Simulation summary

GaAlPAs(11-20) [P3m1, trigonal] (7.8 Å film) was studied in PBEsol+D3 (remark: doubtful: it includes the strain energy of another functional's geometry), where its surface energy equals 0.90 J/m². FeCo5Ni2(100) [I4/mmm, tetragonal] (8.7 Å film) was studied in r²SCAN+rVV10 (remark: doubtful: it includes the strain energy of another functional's geometry), where its surface energy equals 2.77 J/m². Within PBEsol, TaV2N(010) [C2/m, monoclinic] (8.7 Å film) is found to have a surface energy of 2.56 J/m². Within BEEF-vdW, the (001) surface of A15 Fe [Pm-3n] (11.6 Å film) (remark: doubtful: it includes the strain energy of another functional's geometry) is found to have a surface energy of 2.29 J/m². As measured, Fe (phase not stated) has a mean surface energy of 1.95 J/m² (crystal-vapour).